Relaxed structures from a DFT study of these cases:
- C on N's site with added H near the interface of Al2O3 on GaN(0001)
- C on N's site near the interface of Al2O3 on GaN(0001)

They can include metastable forms and reference structures, such as a clean host or a free molecule. Learned potentials proposed many of the starting structures, and made any amorphous part.

A periodic cell (Al52CGa75H4N74O79, charge +4, net moment 1 μB), relaxed in r2SCAN:
285
Lattice="11.4785 0 0 -0.4415 11.47 0 -0.3313 -0.3754 23.6772" pbc="T T T"
N 0.786 10.091 0.034
N 8.741 2.452 0.142
N 2.528 4.004 0.066
N 10.939 4.777 0.121
N 7.852 5.49 0.052
N 0.341 1.684 0.193
N 4.741 6.262 0.182
N 1.678 7.063 0.242
N 6.959 8.543 0.157
N 3.905 9.368 0.178
N 6.544 0.155 0.254
N 10.033 7.836 0.288
N 9.15 10.894 0.294
N 5.623 3.213 0.41
Ga 2.158 2.192 0.701
Ga 2.534 10.618 0.734
Ga 5.141 1.381 0.752
Ga 10.487 2.999 0.777
Ga 7.448 3.759 0.775
Ga 4.254 4.518 0.804
Ga 1.212 5.246 0.78
Ga 9.576 6.014 0.8
Ga 6.554 6.748 0.786
Ga 3.472 7.585 0.81
Ga 0.332 8.358 0.82
Ga 5.668 9.809 0.832
Ga 10.962 11.336 0.801
Ga 8.299 0.724 0.879
Ga 8.679 9.086 0.89
N 5.184 1.421 2.723
N 2.115 2.198 2.671
N 10.506 2.971 2.734
N 7.42 3.733 2.748
N 4.305 4.497 2.749
N 1.23 5.264 2.727
N 6.533 6.784 2.746
N 3.442 7.567 2.748
N 2.538 10.622 2.704
N 10.951 11.376 2.748
N 8.29 0.693 2.808
N 9.613 6.02 2.756
N 0.349 8.334 2.757
N 8.723 9.093 2.817
N 5.65 9.852 2.774
Ga 5.643 3.213 3.347
Ga 6.52 0.169 3.397
Ga 3.416 0.926 3.357
Ga 0.357 1.694 3.358
Ga 8.746 2.474 3.407
Ga 2.539 3.971 3.351
Ga 10.947 4.754 3.37
Ga 7.851 5.516 3.387
Ga 4.764 6.288 3.367
Ga 1.675 7.052 3.361
Ga 10.061 7.806 3.386
Ga 6.959 8.567 3.409
Ga 3.867 9.359 3.366
Ga 0.794 10.109 3.393
Ga 9.183 10.881 3.408
N 3.417 0.932 5.316
N 0.347 1.694 5.326
N 5.644 3.223 5.31
N 2.547 3.975 5.3
N 10.945 4.756 5.335
N 7.853 5.522 5.337
N 4.758 6.293 5.322
N 1.667 7.064 5.304
N 10.06 7.807 5.345
N 3.864 9.36 5.325
N 0.78 10.107 5.345
N 6.524 0.18 5.353
N 8.747 2.467 5.372
N 6.966 8.586 5.358
N 9.182 10.881 5.37
Ga 5.178 1.447 5.942
Ga 4.311 4.501 5.918
Ga 1.253 5.286 5.947
Ga 3.426 7.571 5.934
Ga 11.393 -0.083 5.984
Ga 8.293 0.677 5.981
Ga 2.101 2.205 5.968
Ga 10.526 2.977 5.979
Ga 7.403 3.745 5.953
Ga 9.618 6.027 5.973
Ga 6.527 6.799 5.956
Ga 0.342 8.322 5.969
Ga 8.743 9.085 5.972
Ga 5.63 9.859 5.953
Ga 2.537 10.624 5.97
N 5.161 1.447 7.899
N 2.093 2.182 7.936
N 7.404 3.75 7.916
N 4.318 4.504 7.868
C 1.199 5.229 7.931
N 9.59 6.024 7.928
N 6.528 6.819 7.903
N 3.415 7.565 7.893
N 0.327 8.322 7.935
N 8.756 9.084 7.937
N 5.62 9.868 7.909
N 2.522 10.617 7.926
N -0.078 -0.096 7.956
N 8.289 0.668 7.984
N 10.528 2.963 7.951
Ga 6.466 0.182 8.515
Ga 8.744 2.493 8.5
Ga 5.63 3.222 8.506
Ga 4.76 6.292 8.492
Ga 6.969 8.61 8.525
Ga 3.856 9.358 8.54
Ga 3.419 0.911 8.584
Ga 0.347 1.667 8.633
Ga 2.599 3.94 8.559
Ga 10.871 4.763 8.643
Ga 7.825 5.542 8.568
Ga 1.671 7.121 8.595
Ga 10.055 7.782 8.596
Ga 0.785 10.09 8.624
Ga 9.216 10.847 8.554
N 5.62 3.243 10.433
N 4.776 6.318 10.413
N 6.463 0.246 10.527
N 3.393 0.906 10.534
N 8.752 2.48 10.494
N 2.609 3.961 10.511
N 7.808 5.544 10.532
N 10.056 7.754 10.548
N 6.978 8.672 10.456
N 3.848 9.37 10.474
N 0.337 1.626 10.625
N 10.853 4.748 10.598
N 1.692 7.034 10.556
N 0.777 10.015 10.587
N 9.211 10.888 10.587
Ga 8.271 0.682 10.726
Ga 7.367 3.746 11.026
Ga 1.225 5.211 10.996
Ga 4.374 4.563 11.077
Ga 6.498 6.874 11.09
Ga 3.49 7.585 11.091
Ga 8.753 9.081 11.12
Ga 5.614 9.898 11.084
Ga 5.109 1.53 11.176
Ga 2.119 2.199 11.188
Ga 10.508 2.936 11.159
Ga 2.526 10.589 11.202
Ga 9.527 6.027 11.307
Ga 0.322 8.229 11.261
Ga -0.488 11.28 11.345
O 7.318 3.317 12.833
O 1.135 5.033 12.828
O 6.584 7.405 12.847
O 4.818 4.782 12.91
O 3.899 7.531 12.882
O 9.061 8.97 12.943
O 5.341 10.048 12.891
O 4.754 1.924 12.96
O 1.842 2.428 13.011
O 10.423 3.015 13.087
O 0.219 7.837 13.147
O 2.529 10.766 13.066
O 9.038 6.122 13.156
O -0.285 10.745 13.152
H 8.553 0.502 13.728
Al 5.618 3.291 13.734
Al 8.134 7.666 13.697
Al 8.752 3.02 13.831
Al 0.568 3.602 13.791
Al 5.298 8.424 13.821
Al 4.071 6.088 13.897
Al 0.879 6.385 13.934
Al 4.113 10.923 13.956
Al 10.577 9.148 14.1
Al 1.164 11.05 14.336
O 8.734 1.179 14.4
Al 2.921 2.335 14.437
O 2.472 6.182 14.739
O -0.233 5.239 14.845
Al 9.396 5.764 14.936
O 6.962 8.662 14.863
O 5.563 0.465 15.002
O 4.198 3.535 14.961
O 4.247 9.445 14.975
O 3.128 0.652 15.122
O 5.093 6.879 15.065
O 9.655 7.648 15.105
O 6.805 2.913 15.18
O 9.014 4.029 15.18
O 0.692 9.525 15.224
O 9.43 10.252 15.215
O 0.542 0.698 15.319
O 1.443 3.097 15.309
Al 10.3 0.446 15.392
O 7.56 5.977 15.623
Al 6.963 1.182 15.658
Al 7.951 9.668 15.964
Al 6.502 7.34 16.129
Al 7.488 4.258 16.253
Al 4.483 0.81 16.485
Al 2.474 6.527 16.473
O 7.322 11.206 16.526
Al 0.665 2.056 16.62
O 10.247 1.648 16.651
Al 4.298 3.953 16.68
Al -0.1 5.175 16.659
Al 4.089 9.179 16.668
O 0.755 6.693 16.794
O 9.756 5.853 16.949
O 2.647 8.221 16.856
Al 0.946 8.931 16.885
Al 9.592 7.636 17.052
O 7.95 8.302 17.09
O 6.105 1.447 17.234
O 3.749 2.341 17.172
O 5.904 4.548 17.227
O 3.176 5.187 17.379
O 5.347 8.085 17.354
O 10.717 8.937 17.447
O 0.125 3.648 17.486
O 3.977 10.765 17.471
O 8.483 3.866 17.754
Al 9.511 2.487 18.002
Al 7.133 0.383 18.099
O 1.512 1.401 18.119
O 1.526 9.818 18.459
O 8.483 1.22 18.743
Al 9.042 5.391 18.709
Al 3.125 2.258 18.805
Al 5.885 4.707 19.026
O 9.66 7.216 19.006
Al 5.066 7.703 19.067
Al 10.257 9.344 19.132
Al 1.524 -0.057 19.204
O 4.64 6.02 19.348
O 8.66 10.162 19.345
O 5.903 10.805 19.254
O -0.647 11.059 19.31
O 10.567 2.218 19.42
O 4.813 3.308 19.449
Al 0.301 3.507 19.382
O 2.136 3.664 19.366
O 10.684 4.971 19.437
Al 2.916 5.324 19.356
O 1.64 6.635 19.424
O 3.737 8.823 19.44
Al 4.083 10.659 19.374
O 3.387 0.63 19.595
Al 9.845 0.536 19.693
O 7.481 5.21 19.681
Al 1.928 8.442 19.651
Al -0.226 6.679 19.839
O 6.494 8.102 19.942
Al 7.107 9.694 19.882
O 0.088 8.506 20.085
O 1.594 -0.276 21.133
Al 5.198 2.963 21.149
O 0.526 3.627 21.303
O 3.043 5.146 21.27
O 3.979 10.627 21.319
O 9.276 0.656 21.413
O 6.627 2.075 21.47
O 2.027 8.643 21.469
O 3.521 2.334 21.587
O 8.918 3.838 21.57
O 5.749 4.693 21.567
O 10.749 6.307 21.562
O 7.229 9.759 21.649
Al 3.19 0.47 21.678
Al 7.556 5.111 21.655
O 7.991 6.894 21.729
O 4.821 7.617 21.738
O 10.002 9.272 21.734
Al 2.243 3.654 21.848
Al 0.469 9.595 21.769
Al 8.291 2.134 21.942
Al 10.579 4.506 21.918
Al 6.618 8.064 21.892
Al 4.462 5.879 22.004
Al 3.659 8.996 21.994
Al 9.598 7.526 22.139
Al 8.748 10.49 22.152
H -0.015 1.29 22.849
H 6.233 -0.234 22.909
H 1.346 6.723 22.898
N 3.097 0.514 23.651

A periodic cell (Al52CGa75H4N74O79, charge +1, net moment 2 μB), relaxed in r2SCAN:
285
Lattice="11.4785 0 0 -0.4415 11.47 0 -0.3313 -0.3754 23.6772" pbc="T T T"
N 7.859 5.499 0.039
N 0.794 10.091 0.035
N 8.738 2.459 0.108
N 2.527 4.006 0.074
N 10.951 4.788 0.118
N 6.54 0.174 0.233
N 0.335 1.688 0.183
N 4.75 6.266 0.164
N 1.685 7.066 0.244
N 6.963 8.556 0.153
N 3.906 9.368 0.187
N 10.043 7.835 0.29
N 9.155 10.891 0.286
Ga 5.16 1.485 0.666
Ga 2.158 2.193 0.687
Ga 7.354 3.739 0.667
Ga 4.314 4.47 0.738
Ga 2.545 10.628 0.737
Ga 8.3 0.735 0.847
Ga 10.475 3.009 0.756
Ga 1.224 5.245 0.783
Ga 9.574 6.007 0.793
Ga 6.555 6.752 0.767
Ga 3.484 7.575 0.806
Ga 0.341 8.36 0.822
Ga 5.669 9.83 0.822
Ga 10.967 11.339 0.792
Ga 8.684 9.086 0.882
N 5.187 1.443 2.664
N 2.113 2.197 2.662
N 10.504 2.971 2.712
N 7.4 3.73 2.676
N 4.315 4.492 2.704
N 1.231 5.264 2.728
N 9.612 6.019 2.747
N 6.532 6.788 2.732
N 3.442 7.564 2.746
N 2.542 10.622 2.708
N 10.955 11.377 2.739
N 8.29 0.695 2.779
N 0.352 8.335 2.76
N 8.724 9.093 2.809
N 5.65 9.857 2.763
Ga 3.433 0.936 3.332
Ga 0.356 1.699 3.349
Ga 5.644 3.216 3.323
Ga 2.555 3.972 3.33
Ga 4.764 6.273 3.347
Ga 6.51 0.187 3.362
Ga 8.731 2.487 3.364
Ga 10.943 4.75 3.361
Ga 7.843 5.5 3.353
Ga 1.675 7.048 3.365
Ga 10.06 7.804 3.381
Ga 6.958 8.569 3.4
Ga 3.871 9.357 3.363
Ga 0.796 10.113 3.394
Ga 9.181 10.886 3.392
N 6.52 0.181 5.317
N 3.425 0.934 5.3
N 0.349 1.695 5.317
N 8.746 2.471 5.329
N 5.647 3.222 5.292
N 2.553 3.972 5.281
N 10.937 4.749 5.314
N 7.851 5.517 5.313
N 4.758 6.288 5.31
N 1.666 7.053 5.309
N 10.063 7.806 5.339
N 6.967 8.587 5.347
N 3.866 9.354 5.323
N 0.783 10.105 5.345
N 9.186 10.881 5.345
Ga 5.187 1.445 5.941
Ga 7.409 3.738 5.947
Ga 4.313 4.495 5.913
Ga 1.237 5.26 5.949
Ga 6.529 6.795 5.944
Ga 3.425 7.563 5.937
Ga 11.391 -0.082 5.987
Ga 8.292 0.682 5.957
Ga 2.107 2.205 5.961
Ga 10.515 2.972 5.971
Ga 9.616 6.022 5.958
Ga 0.346 8.317 5.973
Ga 8.746 9.092 5.969
Ga 5.635 9.868 5.952
Ga 2.543 10.628 5.967
N -0.076 -0.092 7.948
N 8.297 0.67 7.913
N 5.177 1.444 7.893
N 2.103 2.186 7.932
N 10.53 2.962 7.944
N 7.419 3.738 7.901
N 4.325 4.5 7.865
C 1.219 5.232 7.921
N 9.594 6.028 7.917
N 6.535 6.813 7.893
N 3.413 7.56 7.897
N 0.336 8.319 7.937
N 8.762 9.092 7.923
N 5.628 9.875 7.902
N 2.53 10.623 7.921
Ga 5.648 3.218 8.511
Ga 4.766 6.291 8.494
Ga 6.977 8.614 8.519
Ga 3.866 9.364 8.546
Ga 6.517 0.195 8.556
Ga 3.436 0.917 8.593
Ga 0.354 1.668 8.642
Ga 8.735 2.447 8.551
Ga 2.605 3.945 8.575
Ga 10.857 4.758 8.64
Ga 7.828 5.526 8.569
Ga 1.666 7.106 8.624
Ga 10.055 7.792 8.595
Ga 0.789 10.095 8.623
Ga 9.194 10.878 8.584
N 5.637 3.25 10.43
N 4.78 6.316 10.413
N 6.987 8.666 10.448
N 6.488 0.246 10.499
N 3.402 0.918 10.54
N 8.743 2.448 10.483
N 2.615 3.96 10.527
N 7.811 5.533 10.525
N 10.066 7.751 10.545
N 3.852 9.37 10.479
N 9.217 10.885 10.527
N 0.349 1.634 10.633
N 10.857 4.74 10.59
N 1.695 7.035 10.58
N 0.8 10.015 10.58
Ga 1.225 5.206 11.011
Ga 7.396 3.719 11.061
Ga 4.388 4.554 11.089
Ga 6.509 6.872 11.082
Ga 3.496 7.585 11.103
Ga 8.768 9.111 11.104
Ga 5.632 9.922 11.07
Ga 8.278 0.664 11.185
Ga 5.152 1.517 11.175
Ga 2.127 2.201 11.229
Ga 10.473 2.917 11.17
Ga 2.537 10.605 11.219
Ga 9.525 6.027 11.305
Ga 0.326 8.241 11.279
Ga -0.514 11.268 11.311
H 8.304 0.605 12.716
O 1.106 5.03 12.84
O 6.584 7.396 12.839
O 4.795 1.938 12.94
O 7.319 3.366 12.876
O 4.787 4.784 12.92
O 3.884 7.509 12.895
O 9.075 8.963 12.926
O 5.327 10.005 12.879
O 1.832 2.451 13.056
O 10.393 2.999 13.094
O 9.026 6.134 13.146
O -0.249 10.707 13.097
O 2.553 10.835 13.091
O 0.223 7.851 13.169
Al 8.139 7.679 13.68
Al 5.605 3.307 13.753
Al 0.505 3.597 13.807
Al 5.296 8.393 13.82
Al 8.721 2.905 13.902
Al 4.035 6.068 13.927
Al 0.843 6.379 13.949
Al 4.159 10.908 13.949
Al 10.566 9.203 14.09
Al 1.131 11.14 14.316
Al 2.837 2.402 14.542
O 8.653 1.328 14.751
O -0.286 5.229 14.829
O 2.434 6.196 14.763
Al 9.34 5.74 14.929
O 6.964 8.631 14.859
O 5.538 0.48 15.014
O 4.12 3.599 14.993
O 4.249 9.43 14.977
O 5.085 6.867 15.066
O 9.648 7.631 15.105
O 3.05 0.738 15.212
O 0.419 0.785 15.184
O 6.659 2.981 15.226
O 8.977 4.022 15.193
O 0.707 9.622 15.233
O 9.439 10.25 15.223
Al 10.144 0.507 15.378
O 1.36 3.149 15.368
Al 7.027 1.176 15.599
O 7.529 5.95 15.653
Al 7.957 9.649 15.954
Al 6.502 7.325 16.137
Al 7.458 4.229 16.294
Al 4.504 0.846 16.506
Al 2.426 6.503 16.51
Al 0.621 1.983 16.646
Al -0.153 5.077 16.638
O 7.253 11.103 16.569
Al 4.339 3.969 16.726
Al 4.072 9.168 16.669
O 10.321 1.457 16.844
O 2.592 8.225 16.847
O 0.742 6.525 16.88
Al 0.974 9.094 16.892
O 9.732 5.832 16.959
Al 9.619 7.617 17.032
O 7.967 8.275 17.088
O 6.146 1.452 17.212
O 3.806 2.372 17.273
O 5.917 4.532 17.364
O 3.222 5.218 17.414
O 5.328 8.063 17.354
O 10.762 8.913 17.438
O -0.001 3.568 17.514
O 3.978 10.763 17.465
O 8.499 3.829 17.777
Al 9.55 2.466 18.035
Al 7.14 0.379 18.089
O 1.51 1.401 18.123
O 1.552 9.859 18.474
Al 9.056 5.368 18.701
O 8.488 1.197 18.769
Al 3.288 2.322 18.963
O 9.693 7.226 19.003
Al 5.069 7.684 19.069
Al 10.268 9.317 19.12
Al 1.53 -0.018 19.208
Al 5.886 4.643 19.195
O 5.903 10.803 19.259
O -0.633 11.031 19.31
Al 0.306 3.477 19.39
O 2.131 3.682 19.355
Al 2.922 5.327 19.375
O 4.643 6.017 19.422
O 3.743 8.819 19.43
O 8.677 10.13 19.359
Al 4.09 10.66 19.366
O 10.56 2.205 19.505
O 10.7 4.966 19.457
O 1.666 6.648 19.453
O 3.391 0.609 19.603
Al 9.859 0.509 19.685
O 4.802 3.275 19.663
O 7.527 5.215 19.705
Al 1.939 8.452 19.651
Al -0.2 6.674 19.82
O 6.497 8.1 19.941
Al 7.109 9.694 19.87
O 0.109 8.51 20.081
O 1.578 -0.277 21.14
O 6.726 2.083 21.342
O 0.531 3.626 21.313
O 3.038 5.144 21.303
O 3.977 10.627 21.328
O 9.322 0.634 21.417
Al 5.234 2.94 21.543
O 5.801 4.771 21.531
O 2.036 8.652 21.473
O 3.404 2.29 21.554
O 8.955 3.86 21.579
Al 7.597 5.134 21.643
O 10.782 6.324 21.561
O 7.237 9.763 21.641
Al 3.163 0.461 21.673
O 8.017 6.922 21.728
O 4.828 7.645 21.745
O 10.022 9.267 21.743
Al 0.472 9.595 21.762
Al 8.342 2.135 21.894
Al 2.232 3.646 21.859
Al 10.601 4.523 21.909
Al 6.629 8.072 21.887
Al 4.476 5.899 21.976
Al 3.663 9.007 22.006
Al 9.624 7.53 22.14
Al 8.761 10.482 22.143
H -0.019 1.289 22.839
H 6.245 -0.231 22.888
H 1.351 6.721 22.901
N 5.262 2.865 23.649
N 3.093 0.512 23.65

A periodic cell (Al52CGa75H4N74O79, charge -1), relaxed in r2SCAN:
285
Lattice="11.4785 0 0 -0.4415 11.47 0 -0.3313 -0.3754 23.6772" pbc="T T T"
N 7.862 5.499 0.031
N 0.794 10.092 0.029
N 8.741 2.458 0.103
N 2.527 4.006 0.076
N 10.954 4.787 0.115
N 6.965 8.556 0.147
N 6.541 0.174 0.228
N 0.337 1.688 0.181
N 4.751 6.266 0.16
N 1.686 7.066 0.241
N 3.908 9.368 0.185
N 10.046 7.836 0.283
N 9.156 10.89 0.281
Ga 5.161 1.486 0.675
Ga 2.158 2.195 0.702
Ga 7.357 3.74 0.675
Ga 2.546 10.629 0.746
Ga 10.477 3.009 0.766
Ga 4.314 4.471 0.75
Ga 1.225 5.246 0.798
Ga 9.577 6.006 0.801
Ga 6.556 6.751 0.774
Ga 3.484 7.574 0.816
Ga 0.343 8.36 0.83
Ga 5.671 9.83 0.83
Ga 10.968 11.34 0.8
Ga 8.302 0.734 0.853
Ga 8.687 9.084 0.888
N 5.187 1.445 2.659
N 2.113 2.201 2.663
N 10.503 2.971 2.709
N 7.398 3.731 2.668
N 4.312 4.492 2.703
N 1.229 5.266 2.729
N 9.611 6.019 2.743
N 6.531 6.789 2.728
N 3.441 7.565 2.745
N 2.542 10.624 2.704
N 10.956 11.377 2.737
N 8.29 0.694 2.775
N 0.353 8.335 2.757
N 8.725 9.092 2.807
N 5.651 9.857 2.761
Ga 3.432 0.939 3.347
Ga 5.641 3.219 3.337
Ga 6.509 0.188 3.372
Ga 0.356 1.702 3.364
Ga 8.73 2.488 3.374
Ga 2.55 3.978 3.358
Ga 10.943 4.751 3.384
Ga 7.842 5.501 3.365
Ga 4.761 6.274 3.363
Ga 1.674 7.047 3.392
Ga 10.062 7.802 3.396
Ga 6.958 8.569 3.411
Ga 3.87 9.357 3.376
Ga 0.797 10.113 3.407
Ga 9.182 10.886 3.404
N 6.52 0.18 5.316
N 3.427 0.935 5.3
N 0.349 1.697 5.316
N 8.74 2.468 5.324
N 5.646 3.222 5.291
N 2.547 3.977 5.292
N 10.932 4.746 5.313
N 7.846 5.516 5.311
N 4.756 6.288 5.31
N 1.666 7.052 5.315
N 10.065 7.805 5.34
N 6.968 8.585 5.349
N 3.869 9.357 5.32
N 0.785 10.109 5.344
N 9.187 10.88 5.347
Ga 4.306 4.495 5.935
Ga -0.083 -0.079 5.998
Ga 8.291 0.682 5.966
Ga 5.187 1.448 5.953
Ga 2.109 2.211 5.982
Ga 10.512 2.973 5.988
Ga 7.407 3.736 5.958
Ga 1.223 5.26 6.026
Ga 9.616 6.015 5.975
Ga 6.526 6.79 5.958
Ga 3.422 7.564 5.96
Ga 0.354 8.315 5.997
Ga 8.75 9.087 5.981
Ga 5.634 9.868 5.964
Ga 2.547 10.629 5.979
N 8.291 0.662 7.916
N 5.182 1.444 7.898
N 2.113 2.174 7.938
N 10.497 2.936 7.943
N 7.418 3.732 7.906
N 4.339 4.496 7.874
N 9.577 6.022 7.92
N 6.53 6.812 7.899
N 3.439 7.594 7.904
N 0.344 8.342 7.945
N 8.766 9.089 7.928
N 5.638 9.883 7.909
N 2.54 10.625 7.926
N -0.074 -0.086 7.951
C 1.215 5.258 7.978
Ga 8.737 2.445 8.545
Ga 5.639 3.23 8.509
Ga 2.558 3.989 8.542
Ga 4.751 6.294 8.487
Ga 6.979 8.611 8.514
Ga 3.869 9.362 8.542
Ga 6.515 0.199 8.556
Ga 3.427 0.926 8.585
Ga 0.354 1.685 8.621
Ga 10.92 4.755 8.575
Ga 7.833 5.526 8.558
Ga 1.67 7.039 8.572
Ga 10.075 7.778 8.579
Ga 0.791 10.092 8.612
Ga 9.198 10.879 8.575
N 5.637 3.251 10.44
N 4.775 6.319 10.416
N 6.99 8.664 10.449
N 6.49 0.247 10.506
N 3.404 0.921 10.546
N 8.736 2.445 10.488
N 2.616 3.96 10.535
N 7.806 5.533 10.526
N 10.07 7.752 10.542
N 3.858 9.377 10.488
N 9.219 10.886 10.525
N 0.348 1.64 10.63
N 10.852 4.74 10.583
N 1.7 7.046 10.595
N 0.803 10.028 10.582
Ga 1.222 5.214 10.966
Ga 10.473 2.931 11.14
Ga 7.395 3.718 11.053
Ga 4.375 4.554 11.072
Ga 6.504 6.867 11.066
Ga 3.483 7.587 11.09
Ga 8.778 9.107 11.083
Ga 5.636 9.921 11.057
Ga 8.281 0.665 11.179
Ga 5.149 1.52 11.169
Ga 2.129 2.214 11.207
Ga 2.541 10.612 11.207
Ga 9.533 6.015 11.271
Ga 0.342 8.241 11.25
Ga -0.508 11.279 11.291
H 8.312 0.602 12.714
O 1.102 5.022 12.826
O 6.579 7.389 12.835
O 7.321 3.373 12.884
O 4.781 4.782 12.924
O 3.886 7.513 12.897
O 9.071 8.972 12.922
O 5.346 10 12.88
O 4.805 1.929 12.954
O 1.833 2.437 13.059
O 10.396 2.989 13.094
O 9.022 6.139 13.14
O -0.25 10.717 13.096
O 2.562 10.846 13.101
O 0.216 7.865 13.176
Al 5.606 3.313 13.741
Al 8.137 7.68 13.653
Al 0.512 3.587 13.776
Al 5.294 8.384 13.801
Al 8.734 2.905 13.884
Al 4.026 6.069 13.917
Al 0.837 6.376 13.914
Al 4.177 10.898 13.929
Al 10.57 9.207 14.06
Al 1.132 11.154 14.299
Al 2.835 2.412 14.537
O 8.645 1.337 14.76
O -0.297 5.251 14.823
O 2.42 6.202 14.758
Al 9.335 5.743 14.907
O 6.964 8.621 14.857
O 5.527 0.469 15.021
O 4.112 3.603 15.001
O 4.251 9.424 14.971
O 5.077 6.856 15.071
O 9.643 7.629 15.109
O 0.41 0.797 15.167
O 3.031 0.764 15.241
O 6.639 2.983 15.238
O 8.975 4.021 15.188
O 0.718 9.649 15.239
O 9.441 10.248 15.219
Al 10.14 0.504 15.361
O 1.346 3.164 15.368
Al 7.015 1.18 15.594
O 7.526 5.942 15.665
Al 7.959 9.642 15.943
Al 6.497 7.32 16.125
Al 7.461 4.223 16.293
Al 4.488 0.845 16.502
Al 2.414 6.49 16.506
Al 0.618 1.971 16.629
Al -0.165 5.054 16.62
O 7.249 11.094 16.56
Al 4.348 3.968 16.726
Al 4.065 9.159 16.657
O 10.321 1.425 16.847
O 2.577 8.218 16.847
O 0.751 6.465 16.935
Al 0.98 9.125 16.891
O 9.729 5.828 16.967
Al 9.621 7.614 17.014
O 7.97 8.277 17.089
O 6.14 1.441 17.214
O 3.814 2.377 17.29
O 5.923 4.527 17.378
O 3.238 5.223 17.416
O 5.325 8.061 17.351
O 10.775 8.9 17.437
O -0.04 3.544 17.509
O 3.97 10.754 17.459
O 8.502 3.819 17.777
Al 9.568 2.463 18.024
Al 7.145 0.371 18.079
O 1.497 1.393 18.113
O 1.559 9.866 18.478
Al 9.061 5.363 18.694
O 8.491 1.194 18.76
Al 3.308 2.331 18.98
O 9.698 7.232 19.009
Al 5.069 7.682 19.064
Al 10.263 9.297 19.119
Al 1.525 -0.013 19.208
Al 5.894 4.644 19.204
O 2.13 3.683 19.337
O 8.675 10.124 19.347
O 5.902 10.799 19.252
O -0.635 11.017 19.313
Al 0.307 3.47 19.384
Al 2.927 5.325 19.369
O 4.647 6.017 19.425
O 3.744 8.816 19.423
Al 4.086 10.658 19.356
O 10.563 2.195 19.509
O 10.705 4.962 19.452
O 1.679 6.648 19.47
O 3.392 0.61 19.596
Al 9.857 0.501 19.676
O 4.808 3.277 19.675
O 7.537 5.215 19.705
Al 1.942 8.452 19.651
Al -0.192 6.669 19.812
O 6.497 8.096 19.936
Al 7.108 9.69 19.864
O 0.117 8.507 20.078
O 1.577 -0.272 21.136
O 6.731 2.088 21.336
O 0.537 3.627 21.307
O 3.046 5.134 21.298
O 3.976 10.627 21.321
O 9.318 0.628 21.409
O 3.399 2.289 21.543
O 5.807 4.776 21.525
O 2.04 8.66 21.47
Al 5.24 2.943 21.561
O 8.962 3.858 21.575
O 10.785 6.322 21.554
O 7.238 9.761 21.633
Al 3.163 0.461 21.679
Al 7.604 5.135 21.653
O 8.021 6.925 21.721
O 4.828 7.647 21.739
O 10.022 9.266 21.73
Al 0.474 9.598 21.764
Al 8.345 2.134 21.896
Al 2.233 3.646 21.871
Al 10.607 4.522 21.913
Al 6.631 8.072 21.891
Al 4.477 5.899 21.979
Al 3.665 9.009 22.012
Al 9.629 7.529 22.138
Al 8.761 10.479 22.144
H -0.015 1.289 22.837
H 6.246 -0.23 22.885
H 1.352 6.719 22.898
N 3.094 0.513 23.646
N 5.261 2.867 23.64
